Relaxed structures from a DFT study of interstitial Ni at the P core of the 30° Shockley partial in InP (F-43m)

They can include metastable forms and reference structures, such as a clean host or a free molecule. Learned potentials proposed many of the starting structures, and made any amorphous part.

The defect in the dipole's cell (In288NiP288, charge +1, net moment 1 μB), relaxed in r2SCAN:
577
Lattice="22.3452 -20.4671 0.9988 21.172 20.4671 -0.9253 0 0 16.707" pbc="T T T"
P 13.018 9.796 -0.392
In 13.041 7.225 -0.295
P 27.512 9.775 -0.255
In 15.445 10.638 -0.269
In 29.907 10.641 -0.341
P 15.469 13.201 -0.251
P 17.902 6.386 -0.215
P 25.141 6.373 -0.189
In 20.319 7.226 -0.184
In 27.544 7.222 -0.248
P 20.286 9.781 -0.204
In 22.699 10.627 -0.2
P 22.699 13.182 -0.164
In 17.895 14.044 -0.174
In 25.105 14.032 -0.199
P 22.809 2.965 -0.1
In 17.975 3.834 -0.142
In 25.211 3.819 -0.123
P 17.964 16.603 -0.086
P 25.129 16.586 -0.118
In 20.389 17.47 -0.064
In 15.865 0.436 0.046
In 22.938 0.412 0.033
In 27.989 -2.985 0.247
P 13.529 -0.488 0.155
In 13.55 -3.042 0.298
P 30.525 -7.215 0.402
P 32.976 -3.745 0.383
In 11.177 -6.572 0.482
In 32.949 -6.327 0.495
P 11.228 -4.058 0.494
P 8.738 -7.286 0.618
In 6.347 -3.015 0.737
In 35.417 -2.93 0.846
P 6.392 -0.453 0.872
In 4.06 0.465 0.986
P 42.945 -0.437 1.084
In 40.549 0.427 1.147
P 4.408 3 1.238
P 35.608 -0.393 1.257
In 6.863 3.817 1.317
P 6.948 6.375 1.415
In 35.925 3.895 1.512
P 9.979 -0.645 1.633
P 35.97 6.441 1.552
P 11.892 2.924 1.729
P 33.522 3.125 1.691
In 9.376 7.21 1.659
In 31.145 7.285 1.705
P 31.132 9.828 1.729
In 11.799 10.672 1.676
P 14.271 6.379 1.801
P 28.762 6.385 1.832
P 16.659 9.789 1.83
In 26.311 10.625 1.842
In 14.305 3.82 1.863
In 28.819 3.829 1.903
P 21.527 6.375 1.913
In 16.688 7.23 1.869
In 23.937 7.222 1.901
P 23.904 9.777 1.886
In 19.078 10.634 1.884
P 19.093 13.193 1.918
P 26.306 13.18 1.875
In 21.508 14.044 1.933
P 31.264 -0.456 2
P 19.187 2.974 1.968
P 26.425 2.968 1.967
In 21.598 3.82 1.981
P 21.565 16.602 2.022
In 23.977 17.467 1.995
P 24.174 -0.444 2.119
In 12.244 0.412 2.15
In 19.351 0.424 2.145
In 26.57 0.415 2.088
In 21.938 -16.619 2.236
P 16.951 -0.429 2.197
P 19.526 -17.482 2.285
P 22.016 -14.062 2.319
In 24.438 -13.216 2.312
In 21.993 -6.393 2.336
P 21.927 -3.839 2.265
In 17.103 -2.982 2.303
In 24.338 -2.996 2.274
In 33.508 0.66 2.327
In 17.202 -13.188 2.389
P 24.448 -10.656 2.359
P 17.202 -10.637 2.42
In 19.611 -9.792 2.368
In 26.871 -9.822 2.399
P 26.857 -7.259 2.379
P 19.582 -7.237 2.355
In 14.753 -6.406 2.447
P 14.711 -3.851 2.412
P 29.227 -3.836 2.367
In 31.647 -2.959 2.406
In 29.271 -6.393 2.469
In 9.964 -3.109 2.477
P 31.73 -10.682 2.571
In 12.376 -9.82 2.563
P 12.358 -7.272 2.607
P 34.164 -7.219 2.608
In 7.534 -6.441 2.716
In 36.599 -6.401 2.827
P 7.56 -3.891 2.775
In 7.826 0.421 2.8
P 36.658 -3.84 2.913
In 39.106 -3.009 3.01
P 2.966 -0.44 3.091
In 0.577 0.434 3.147
P 39.364 -0.459 3.223
In 36.979 0.38 3.327
P 8.141 2.919 3.385
P 37.097 2.961 3.559
In 34.775 7.273 3.658
In 10.597 3.718 3.763
In 32.377 3.988 3.81
P 10.595 6.303 3.754
P 32.347 6.513 3.796
P 13.008 9.785 3.783
In 29.927 10.651 3.831
In 13.008 7.211 3.859
In 27.557 7.235 3.923
P 27.526 9.789 3.92
In 15.433 10.634 3.907
P 15.456 13.199 3.927
P 15.527 2.968 3.988
P 30.037 2.967 3.974
In 17.954 3.815 4.039
P 17.896 6.373 3.969
P 25.154 6.377 3.986
In 20.313 7.222 3.997
P 20.288 9.78 3.973
In 22.701 10.632 3.977
P 22.715 13.192 4.011
In 17.882 14.039 4.008
In 25.124 14.049 3.976
In 30.121 0.39 4.13
P 22.818 2.968 4.076
In 25.218 3.821 4.05
P 17.943 16.598 4.104
P 25.189 16.61 4.055
In 20.365 17.462 4.119
P 27.734 -0.451 4.212
P 20.589 -0.438 4.219
In 15.661 0.423 4.246
In 22.983 0.417 4.204
P 23.127 -17.476 4.324
In 25.549 -16.615 4.329
In 18.318 -16.624 4.383
P 25.629 -14.058 4.414
In 20.802 -13.208 4.411
In 23.228 -9.803 4.444
P 23.207 -7.245 4.43
In 18.379 -6.394 4.447
P 25.562 -3.851 4.38
P 18.319 -3.84 4.384
In 20.72 -2.99 4.35
In 27.976 -2.994 4.427
P 13.221 -0.437 4.375
P 18.392 -14.063 4.46
In 28.054 -13.213 4.48
P 20.813 -10.649 4.452
P 28.091 -10.65 4.505
In 16.003 -9.797 4.521
P 15.976 -7.247 4.518
In 25.626 -6.409 4.455
P 32.988 -3.733 4.55
In 13.476 -2.988 4.477
P 13.604 -10.655 4.618
In 30.516 -9.796 4.635
P 30.53 -7.222 4.572
In 11.115 -6.363 4.668
In 32.95 -6.319 4.666
P 11.059 -3.774 4.686
P 8.735 -7.264 4.794
In 6.433 -3.004 4.903
In 35.455 -2.976 5.012
P 6.732 -0.445 4.99
In 4.287 0.425 5.126
In 33.593 0.652 5.139
P 42.877 -0.446 5.279
In 40.492 0.429 5.356
P 4.441 2.979 5.4
P 35.838 -0.473 5.463
In 6.881 3.812 5.459
P 6.929 6.376 5.562
In 35.957 3.903 5.664
P 35.981 6.447 5.732
In 9.358 7.203 5.793
In 11.791 10.67 5.847
P 11.839 2.886 5.948
P 33.572 3.101 5.866
In 31.142 7.294 5.904
P 31.131 9.835 5.913
In 28.816 3.832 6.04
P 14.231 6.358 5.969
P 28.761 6.389 6.007
In 16.658 7.214 6.039
P 16.649 9.776 6.002
In 26.309 10.619 6.015
P 19.188 2.973 6.141
P 26.424 2.969 6.144
In 14.271 3.792 6.05
P 21.529 6.374 6.088
In 23.938 7.22 6.072
P 23.902 9.775 6.061
In 19.071 10.624 6.058
P 19.094 13.183 6.089
P 26.298 13.172 6.056
In 21.509 14.041 6.104
P 31.479 -0.383 6.206
In 21.599 3.819 6.154
P 21.571 16.599 6.186
In 23.982 17.474 6.151
P 16.968 -0.437 6.291
P 24.164 -0.446 6.317
In 19.362 0.424 6.277
In 26.555 0.417 6.294
In 21.92 -16.615 6.415
P 19.509 -17.481 6.461
P 21.996 -14.058 6.497
In 24.41 -13.2 6.496
P 24.443 -10.642 6.536
In 19.614 -9.791 6.548
P 19.583 -7.236 6.539
In 21.995 -6.394 6.517
P 14.709 -3.856 6.538
P 21.927 -3.839 6.452
P 29.256 -3.814 6.534
In 17.101 -2.989 6.459
In 24.339 -2.997 6.455
In 17.212 -13.185 6.562
P 17.206 -10.634 6.604
In 26.864 -9.797 6.583
P 26.864 -7.236 6.556
In 14.758 -6.41 6.603
In 29.285 -6.377 6.636
In 31.677 -2.913 6.573
In 12.103 0.399 6.57
P 31.725 -10.687 6.737
In 12.376 -9.824 6.698
P 12.361 -7.277 6.695
P 34.16 -7.22 6.782
In 7.527 -6.457 6.901
In 9.926 -3.107 6.913
In 36.595 -6.41 7.015
P 7.528 -3.912 6.991
P 36.65 -3.849 7.116
In 39.09 -2.998 7.2
P 2.997 -0.431 7.178
In 7.679 0.44 7.222
In 0.604 0.434 7.267
P 39.314 -0.444 7.451
In 36.934 0.464 7.567
P 8.085 2.959 7.574
P 9.931 -0.635 7.735
P 37.104 3.013 7.748
In 34.767 7.289 7.83
P 10.564 6.321 7.908
In 10.55 3.742 7.964
In 32.368 3.903 7.951
P 32.362 6.453 7.968
In 12.984 7.212 8.028
P 13.003 9.786 7.955
In 29.908 10.642 8.01
P 30.007 3.003 8.146
P 17.895 6.385 8.137
In 27.546 7.222 8.1
P 20.283 9.78 8.15
P 27.513 9.775 8.097
In 15.433 10.625 8.082
P 15.466 13.188 8.103
In 30.202 0.461 8.244
P 15.547 2.975 8.163
In 17.962 3.834 8.211
In 25.212 3.82 8.224
P 25.143 6.373 8.164
In 20.313 7.225 8.169
In 22.696 10.625 8.152
P 22.697 13.181 8.189
In 17.892 14.037 8.18
In 25.103 14.031 8.152
P 25.126 16.584 8.233
P 22.81 2.964 8.253
P 17.965 16.596 8.27
In 20.391 17.465 8.292
P 20.537 -0.434 8.401
P 27.812 -0.434 8.373
In 15.856 0.442 8.397
In 22.94 0.412 8.385
P 23.13 -17.477 8.487
In 25.551 -16.616 8.482
In 20.702 -2.986 8.527
P 13.518 -0.477 8.504
In 18.339 -16.614 8.57
P 18.392 -14.056 8.641
P 25.618 -14.059 8.576
In 20.8 -13.203 8.594
In 28.044 -13.222 8.635
P 20.819 -10.646 8.631
In 23.232 -9.796 8.625
P 23.217 -7.239 8.608
In 18.365 -6.389 8.625
In 25.633 -6.394 8.633
P 18.296 -3.833 8.562
P 25.579 -3.836 8.556
In 13.546 -3.033 8.65
In 27.997 -2.984 8.595
P 28.084 -10.654 8.676
In 15.989 -9.791 8.697
P 15.957 -7.237 8.697
P 30.524 -7.22 8.744
P 32.969 -3.744 8.73
P 13.577 -10.626 8.795
In 30.506 -9.794 8.796
In 11.177 -6.569 8.834
In 32.946 -6.331 8.842
P 11.226 -4.055 8.846
P 8.738 -7.286 8.972
In 6.343 -3.017 9.084
In 35.414 -2.964 9.192
P 6.383 -0.457 9.208
In 4.053 0.463 9.336
P 42.961 -0.443 9.447
In 40.572 0.426 9.51
P 35.655 -0.417 9.617
P 4.391 2.998 9.581
In 6.839 3.83 9.641
P 6.896 6.391 9.737
In 35.961 3.912 9.859
P 35.976 6.452 9.904
In 9.327 7.224 9.948
P 9.969 -0.643 9.977
In 11.79 10.663 10.022
P 11.868 2.928 10.109
P 33.546 3.154 10.071
P 14.237 6.381 10.134
In 31.143 7.292 10.054
P 31.131 9.834 10.083
In 14.285 3.822 10.218
In 28.808 3.839 10.242
P 28.76 6.393 10.185
In 16.665 7.224 10.213
P 16.652 9.783 10.182
P 23.903 9.778 10.238
In 19.074 10.628 10.237
In 26.31 10.626 10.192
P 26.305 13.18 10.226
P 19.182 2.973 10.317
P 26.42 2.97 10.318
In 21.593 3.82 10.329
P 21.524 6.374 10.264
In 23.933 7.223 10.251
P 19.092 13.187 10.271
In 21.508 14.04 10.287
In 23.979 17.464 10.349
P 31.306 -0.448 10.409
In 26.57 0.418 10.436
P 21.567 16.598 10.377
P 16.945 -0.429 10.546
P 24.176 -0.444 10.471
In 12.232 0.413 10.504
In 19.345 0.424 10.494
In 33.547 0.676 10.513
P 19.532 -17.483 10.64
In 21.941 -16.619 10.593
P 21.93 -3.838 10.619
In 24.342 -2.995 10.628
P 21.997 -14.062 10.674
In 17.212 -13.184 10.742
In 24.409 -13.21 10.67
P 24.443 -10.65 10.714
In 19.615 -9.791 10.722
P 19.585 -7.237 10.709
P 26.857 -7.242 10.735
In 21.997 -6.393 10.69
P 29.238 -3.832 10.718
In 17.101 -2.982 10.655
P 17.205 -10.633 10.774
In 26.862 -9.802 10.756
In 14.753 -6.404 10.798
In 29.278 -6.395 10.816
P 14.708 -3.848 10.762
In 9.96 -3.104 10.826
In 31.663 -2.977 10.77
P 31.716 -10.67 10.903
In 12.376 -9.817 10.915
P 12.357 -7.269 10.959
P 34.163 -7.225 10.958
In 7.532 -6.438 11.067
P 7.557 -3.888 11.125
In 7.81 0.429 11.134
In 36.599 -6.413 11.18
P 36.661 -3.848 11.264
In 39.11 -3.017 11.364
P 2.973 -0.444 11.447
In 0.587 0.433 11.507
P 39.37 -0.464 11.582
In 37.005 0.41 11.673
P 8.112 2.938 11.71
P 37.116 2.977 11.914
P 10.582 6.356 12.039
In 34.778 7.276 12.011
P 32.346 6.523 12.148
P 13.001 9.78 12.134
In 10.587 3.709 12.163
In 32.342 4.005 12.161
In 13.03 7.203 12.229
In 29.924 10.658 12.183
P 15.525 2.968 12.336
P 30.013 2.985 12.327
P 17.888 6.372 12.313
P 25.149 6.379 12.337
In 20.307 7.22 12.346
In 27.55 7.241 12.274
P 20.287 9.778 12.326
P 27.523 9.794 12.272
In 15.43 10.631 12.259
In 22.7 10.631 12.33
P 15.456 13.197 12.283
In 25.125 14.049 12.329
P 22.812 2.968 12.425
In 17.952 3.815 12.39
In 25.209 3.825 12.399
P 22.716 13.191 12.365
In 17.884 14.036 12.361
P 25.192 16.611 12.41
In 30.092 0.422 12.491
P 17.945 16.596 12.459
In 20.369 17.46 12.474
P 27.727 -0.455 12.563
P 20.581 -0.439 12.568
In 15.657 0.422 12.596
In 22.973 0.418 12.55
P 23.13 -17.478 12.681
In 18.343 -16.616 12.74
In 25.552 -16.615 12.681
P 18.318 -3.841 12.735
P 25.565 -3.848 12.736
In 20.719 -2.991 12.702
P 13.218 -0.439 12.726
P 18.394 -14.058 12.819
P 25.604 -14.06 12.762
In 20.805 -13.205 12.775
In 28.023 -13.212 12.815
P 20.815 -10.647 12.809
In 23.23 -9.801 12.802
P 23.209 -7.243 12.786
In 18.378 -6.395 12.8
In 25.627 -6.405 12.815
In 13.474 -2.989 12.829
In 27.982 -2.999 12.782
Ni 8.699 5.53 12.761
P 28.08 -10.648 12.856
In 16.004 -9.796 12.874
P 15.975 -7.247 12.869
P 30.527 -7.225 12.926
P 32.984 -3.75 12.912
P 13.603 -10.652 12.97
In 30.504 -9.801 12.97
In 11.113 -6.36 13.021
In 32.95 -6.338 13.019
P 11.056 -3.771 13.038
P 8.732 -7.258 13.147
In 6.436 -2.999 13.256
P 6.739 -0.44 13.344
In 35.445 -2.996 13.355
In 4.294 0.422 13.482
P 42.88 -0.447 13.637
In 40.497 0.433 13.714
In 33.548 0.669 13.659
P 35.79 -0.463 13.762
P 4.445 2.977 13.753
In 6.89 3.771 13.835
P 6.966 6.378 13.849
In 35.969 3.908 14.016
P 35.977 6.449 14.087
P 33.561 3.131 14.204
In 11.823 10.694 14.206
P 11.86 2.871 14.311
P 14.241 6.349 14.336
In 9.492 7.342 14.269
In 31.134 7.303 14.257
P 31.128 9.842 14.264
In 14.287 3.782 14.41
In 28.793 3.846 14.401
P 21.527 6.374 14.438
P 28.753 6.398 14.359
In 16.668 7.215 14.391
In 23.936 7.221 14.426
P 16.65 9.777 14.355
P 23.902 9.775 14.415
In 19.073 10.624 14.411
In 26.309 10.62 14.37
P 19.096 13.184 14.444
P 26.298 13.173 14.41
P 19.19 2.973 14.491
P 26.409 2.97 14.493
In 21.6 3.82 14.506
In 21.511 14.041 14.458
P 21.575 16.6 14.542
In 23.986 17.474 14.506
P 16.967 -0.438 14.641
P 31.429 -0.406 14.552
In 19.361 0.423 14.629
In 26.53 0.418 14.639
P 24.146 -0.449 14.663
P 19.518 -17.479 14.822
In 21.931 -16.614 14.775
P 21.924 -3.841 14.805
In 17.1 -2.99 14.81
In 24.335 -2.999 14.81
P 22.005 -14.057 14.858
In 17.212 -13.184 14.921
In 24.422 -13.203 14.86
P 24.447 -10.645 14.894
In 19.613 -9.792 14.904
In 26.87 -9.804 14.942
P 19.581 -7.237 14.893
P 26.864 -7.242 14.915
In 21.993 -6.396 14.872
P 14.708 -3.858 14.889
P 29.253 -3.819 14.894
In 31.679 -2.944 14.943
In 12.114 0.388 14.932
P 17.203 -10.633 14.959
P 12.359 -7.277 15.048
In 14.758 -6.412 14.956
In 29.285 -6.385 14.996
P 31.74 -10.608 15.103
In 12.375 -9.823 15.052
P 34.171 -7.204 15.14
In 7.527 -6.454 15.257
P 7.528 -3.908 15.348
In 9.928 -3.11 15.27
In 36.604 -6.391 15.368
P 36.645 -3.829 15.469
In 39.09 -2.993 15.55
P 3.003 -0.431 15.536
In 0.61 0.435 15.623
In 7.686 0.428 15.584
P 39.279 -0.436 15.786
In 36.89 0.466 15.927
P 8.094 2.943 15.955
P 9.938 -0.639 16.098
P 37.093 3.013 16.103
In 34.762 7.286 16.191
In 10.557 3.75 16.298
In 32.347 3.909 16.323
P 10.63 6.334 16.335
P 32.354 6.457 16.312
P 15.565 2.971 16.518
P 29.989 3.002 16.49
In 30.158 0.461 16.604
P 27.776 -0.439 16.71
P 23.144 -17.476 16.846
In 25.569 -16.615 16.84
P 20.535 -0.434 16.754
In 18.332 -16.614 16.924
P 25.668 -14.059 16.926
P 18.294 -3.833 16.915
P 25.573 -3.843 16.91
In 20.7 -2.986 16.88
P 18.393 -14.057 16.998
In 28.121 -13.255 16.997
In 20.803 -13.205 16.953
P 28.104 -10.68 17.026
P 20.818 -10.647 16.986
In 23.232 -9.8 16.98
P 23.214 -7.243 16.963
In 18.362 -6.39 16.979
In 25.631 -6.4 16.991
P 13.575 -10.628 17.148
In 15.986 -9.792 17.052
P 15.955 -7.238 17.05
In 30.51 -9.783 17.182
